Calculated properties

Within GGA-PBEsol, BaTiP2 (R-3m) is found to have a volume per atom of 21.7 Å³ per atom. Rh4CuZnGa2 (P4/mmm) (P4/mmm order with 100% unlike pairs) was studied in r²SCAN, where its volume per atom equals 13.3 Å³ per atom. Be2Zn5S7 (R3m) was studied in r2SCAN+rVV10, where its volume per atom equals 17.9 Å³ per atom. Within GGA-PBEsol, Nb10Si7 (P-31m) is found to have a volume per atom of 15.7 Å³ per atom.